crystal	system	method	remark	result
Mo-doped (10-12)[1-210] symmetric tilt GB in hcp Ru	solute coverage of one atom per 0.69 nm²	RPBE	only its sign in r2SCAN was checked against measurements	change in ideal work of separation per segregant atom, Rice-Wang thermodynamic model, segregant remaining at its as-fractured site (negative if embrittling) 0.10 eV
ZnO	substitutional Be on the Zn site, neutral defects, 1 × 10²⁰ cm⁻³, directionally averaged	r2SCAN + T-matrix and Boltzmann transport	this method missed its lab check	κ_L (300 K, boundary MFP 20 nm) 9.61 W/(m·K); κ_L (300 K, boundary MFP 100 nm) 18.0 W/(m·K); κ_L (300 K, boundary MFP 1000 nm) 28.9 W/(m·K)